{"compound": "YAu2Si2", "space_group": "I4/mmm", "method": "r²SCAN+rVV10", "energy of formation [eV per atom]": -0.61}
{"compound": "Ag2CdZrTe4", "space_group": "I-42m", "method": "PET-OMat-S (machine-learned potential)", "energy of formation [eV per atom]": -0.39}